trigonal GaMo₃Se₃ [P3̄] by r2SCAN+rVV10 => density 6.83 g/cm³, energy above competing phases 129 meV/atom, cohesive energy 4.60 eV/atom, states at Fermi level 0.03 per eV per atom
triclinic Nb₂V₄O₉ [P1] by DFT-r2SCAN => net moment 0.00 μB per atom
monoclinic GaAl₂V₃O₁₂ [C2], (201) facet by DFT-r2SCAN => surface energy 0.91 J/m²
FeIn2Se3S [P1] by r2SCAN+rVV10 => density 5.24 g/cm³, energy above competing phases 12 meV/atom, cohesive energy 3.68 eV/atom, states at Fermi level 0.04 per eV per atom
rhombohedral CsOs₃W₂O₁₄ [R3̄m] by r2SCAN+U => energy of formation -1.61 eV per atom
monoclinic CdFe₂Te₄ [P2₁] by DFT-r2SCAN => density 5.43 g/cm³, energy above competing phases 87 meV/atom, cohesive energy 2.93 eV/atom
triclinic K₈MnGa₄Al₃O₁₆(OH)₄ [P1] by DFT-r2SCAN => volume 14.1 Å³ per atom
Ba2Fe3CdAs4 [P4/nmm] by DFT-r2SCAN => density 6.24 g/cm³, energy above competing phases 34 meV/atom, cohesive energy 3.74 eV/atom, states at Fermi level 0.03 per eV per atom
orthorhombic ZnMnSe₂ [Pmn2₁] by r2SCAN+rVV10 => calculated band gap 1.95 eV
LiCaFeF6 [P-31c] by r2SCAN+U (remark: the magnetic order is undecided) => largest atomic moment 4.10 μB, magnetisation 0.00 T, lead of parallel spins over the best other order 0.0 meV per magnetic atom
orthorhombic Ti₃Ag₂Ge₃ [Cmcm] by DFT-r2SCAN => energy of formation -0.43 eV per atom
Tc2FeAl [P4/mmm] by DFT-r2SCAN => volume 13.4 Å³ per atom
triclinic Ag₄Mn₃V₅S₁₆ [P1] by r2SCAN+rVV10 => volume 18.5 Å³ per atom
tetragonal Nb₄V₁₂BeSiB₈ [P4/mcc], (102) facet by DFT-r2SCAN => surface energy 3.32 J/m²
rhombohedral BiMnRhSe₄ [R3m] by r2SCAN+rVV10 => largest atomic moment 4.32 μB, magnetisation 0.00 T, lead of parallel spins over the best other order -4 meV per magnetic atom
orthorhombic Ni₃MnFe₂O₈ [Imma], (121) facet by DFT-r2SCAN => surface energy 1.65 J/m²
AlOsO4 [C2/m] by DFT-r2SCAN => energy of formation -2.02 eV per atom
triclinic ScGeBO₅ [P1̄] by DFT-r2SCAN => volume 9.1 Å³ per atom
SrMo2O4 [P4/mbm] by DFT-r2SCAN => volume 12.3 Å³ per atom
Ti3VN5 [Cm] by DFT-r2SCAN => largest atomic moment 0.77 μB, magnetisation 0.00 T, size of the spin polarisation at Fermi level 0.00 %, lead of parallel spins over the best other order -31.1 meV per magnetic atom
cubic CaHfO [F4̄3m] by DFT-r2SCAN => energy of formation -1.60 eV per atom
orthorhombic TiNb₂S₄ [Pmma] by DFT-HSE06 => calculated band gap 0.71 eV
monoclinic YIrWO₆ [P2₁/c], no spin by DFT-r2SCAN => calculated least direct gap 2.00 eV
Ga3ZrO6 [R-3m] by DFT-r2SCAN => energy of formation -2.26 eV per atom